monoclinic C7H12O10SZn in No. 9 was studied in r2SCAN+rVV10, where its Zn 3d orbital occupancy per atom equals 10, its mean energy of the filled zinc 3d states measured from the valence band edge equals -4.29 eV, its H 1s orbital occupancy per atom equals 0.4, its mean energy of the filled hydrogen 1s states measured from the valence band edge equals -7.03 eV, its C 2p orbital occupancy per atom equals 2.7 and its mean energy of the filled carbon 2p states measured from the valence band edge equals -4.93 eV.

Within r2SCAN, orthorhombic Al3Nb12Ru in No. 47 is found to have an electronic DOS at the Fermi energy of 0.91 per eV per atom.

rhombohedral AsZr in No. 160 was studied in r2SCAN, where its color coordinate L* equals 72, its CIELAB red-green coordinate a* equals 5, its colour coordinate b* equals -1 and its C* (CIELAB color) equals 5.

Within r2SCAN+rVV10, monoclinic AsLa4SbSe2 in No. 10 is found to have an Im ε_inter at ħω = 3 eV of 6.3 and an Im ε_inter at ħω = 5 eV of 7.3.